Computed values

Crystal & Space group & System & Theory & Remark & Result \\
\hline
TaMoFe$_{4}$ & - & (10$\bar{1}$0)-oriented film, thickness: approx. 8 Å & PBEsol & - & average DOS within approximately ±0.2 eV of the Fermi level 1.390 states/eV per atom; spin polarisation near the Fermi level -9.37 %; largest single-site spin moment (m$_{max}$) 2.226 μB \\
HfZrAsP(11$\bar{2}$0) surface & No. 187 & 5.5 Å thin film & HSE06 & - & average DOS within approximately ±0.2 eV of the Fermi level 0.302 states/eV per atom \\
Ca2YAu3 & Cmmm & (010) surface, 22.8 Å film & HSE06 & - & average DOS within approximately ±0.2 eV of the Fermi level 0.554 states/eV per atom \\
Pt$_{3}$CuAl$_{6}$ & No. 156 & - & HSE06 & - & average DOS within approximately ±0.2 eV of the Fermi level 0.162 states/eV per atom \\
BaPtPdIn$_{2}$(100) surface & No. 129 & 4.7 Å thin film & HSE06 & doubtful & average DOS within approximately ±0.2 eV of the Fermi level 0.380 states/eV per atom \\
HfZr$_{2}$MoC$_{4}$(11$\bar{2}$0) surface & No. 160 & 4.8 Å thin film & N12 & doubtful & average DOS within approximately ±0.2 eV of the Fermi level 0.513 states/eV per atom \\
Hf$_{2}$Ni$_{4}$ZnGa(11$\bar{2}$0) surface & No. 164 & 10.1 Å thin film & PBEsol & - & average DOS within approximately ±0.2 eV of the Fermi level 0.650 states/eV per atom \\
Ag$_{4}$CuIn(11$\bar{2}$0) surface & No. 156 & 5.9 Å thin film & PBEsol & doubtful & average DOS within approximately ±0.2 eV of the Fermi level 0.382 states/eV per atom \\
Ni$_{3}$AuBi$_{8}$(0001) surface & No. 148 & 11.2 Å thin film & HISS & doubtful: the cells may differ in a second way, such as a distortion that only some of them made, so their differences needn't come from the stated change & average DOS within approximately ±0.2 eV of the Fermi level 0.444 states/eV per atom \\
Pd$_{3}$In(0001) surface & No. 194 & 20.4 Å thin film & r2SCAN+rVV10 & - & average DOS within approximately ±0.2 eV of the Fermi level 0.710 states/eV per atom \\
simple cubic polonium(110) surface & - & 11.7 Å thin film & HSE06 & doubtful & average DOS within approximately ±0.2 eV of the Fermi level 0.457 states/eV per atom \\
La4Pd2Ag5 & P2/m & (001) surface, 8.9 Å film & vdW-DF-cx & - & average DOS within approximately ±0.2 eV of the Fermi level 0.818 states/eV per atom \\
Sc5SiSe4 & I4/m & (100) surface, 12.8 Å film & r²SCAN & - & average DOS within approximately ±0.2 eV of the Fermi level 0.556 states/eV per atom \\
CuAs$_{2}$Se & No. 156 & isolated sheet, 1L nanosheet & r2SCAN+D3(BJ) & - & average DOS within approximately ±0.2 eV of the Fermi level 0.465 states/eV per atom \\
MgHfNiCu(110) surface & No. 216 & 8.8 Å thin film & r²SCAN & - & average DOS within approximately ±0.2 eV of the Fermi level 0.736 states/eV per atom \\
Ni$_{2}$AuCu & No. 119 & - & PBEsol & - & average DOS within approximately ±0.2 eV of the Fermi level 1.298 states/eV per atom; mean Fermi speed 2.097 10⁵ m/s; spin polarisation near the Fermi level -57.90 %; Hill shear modulus 61.15 GPa; polycrystalline Young's modulus (Hill) 166.3 GPa; elastic stiffness coefficient c$_{11}$ 237.6 GPa \\